Computed values

With r2SCAN meta-GGA, we obtain for tetragonal Be1 Pt5 Ta1(112) in P4/mmm, tetragonal a surface energy of 2.13 J/m2. Calculations on triclinic Mo1 O6 Tl1 V1(001) in P-1, triclinic with DFT (PBEsol) yield a surface energy of 0.12 J/m2. Calculations on tetragonal Hf1 Pd2 Ti1(101) in I4/mmm, tetragonal with r2SCAN meta-GGA yield a surface energy of 1.80 J/m2. With DFT (PBEsol), we obtain for the (010) surface of K2Pt8P in Amm2 (another cut) a surface energy of 1.28 J/m2. With r2SCAN meta-GGA, we obtain for the (100) surface of NaSiSe2 in P2/c (remark: may be polar) a surface energy of 0.62 J/m2. With r2SCAN meta-GGA, we obtain for the (110) surface of Ni5Pt3 in Cmmm a surface energy of 2.23 J/m2. With r2SCAN meta-GGA, we obtain for triclinic Ag3 Gd1 Ir3 Li1 O32 S8(100) in P-1, triclinic a surface energy of 0.63 J/m2. With r2SCAN meta-GGA, we obtain for rhombohedral N1 O1 Y2(10-14) in R-3m, rhombohedral a surface energy of 1.19 J/m2. Calculations on the (100) surface of ZnBe4Se5 in P21 with r2SCAN+rVV10 yield a surface energy of 0.69 J/m2. Calculations on tetragonal Cl2 In1 Tl1(102) in P4mm, tetragonal with r2SCAN+rVV10 yield a surface energy of 0.29 J/m2. With r2SCAN meta-GGA, we obtain for the (001) surface of Rb2PdGeO4 in P21 a surface energy of 0.33 J/m2. Calculations on the (11-20) surface of La3Y3IrGa2 in P-62m with DFT (PBEsol) yield a surface energy of 1.03 J/m2. Calculations on tetragonal Cu1 I2 Li1(114) in I-42d, tetragonal with r2SCAN+rVV10 yield a surface energy of 0.30 J/m2. Calculations on the (101) surface of Cu2MgSnSe4 in I-4 with r2SCAN meta-GGA yield a surface energy of 0.44 J/m2. Calculations on rhombohedral Cs1 La2 Te5 Y2(0001) in R-3m, rhombohedral (another cut) with r2SCAN+rVV10 yield a surface energy of 0.62 J/m2. Calculations on monoclinic Cu27 Se16(011) in P2, monoclinic with r2SCAN meta-GGA yield a surface energy of 0.38 J/m2. With r2SCAN+rVV10, we obtain for the (211) surface of K2GaAlTe4 in I-42m a surface energy of 0.36 J/m2. With r2SCAN meta-GGA, we obtain for trigonal Ag1 Al6 Au2(0001) in P-3m1, trigonal a surface energy of 1.19 J/m2. Calculations on cubic Pt8 Ru8 Sc15 Si1(110) in F-43m, cubic with r2SCAN meta-GGA yield a surface energy of 1.83 J/m2. With r2SCAN+U, we obtain for the (012) surface of Mn2FeSbO6 in P21/c a surface energy of 1.27 J/m2. Calculations on thenardite-type cadmium orthosilicate(101) with r2SCAN meta-GGA yield a surface energy of 0.88 J/m2. With r2SCAN meta-GGA, we obtain for the (110) surface of Cd3ZnS4 in P-43m a surface energy of 0.48 J/m2. With r2SCAN meta-GGA, we obtain for Y₂MgSe₄ spinel(100) (remark: may be polar) a surface energy of 0.72 J/m2. Calculations on palmierite-type strontium orthovanadate(10-11) with r2SCAN meta-GGA yield a surface energy of 0.74 J/m2.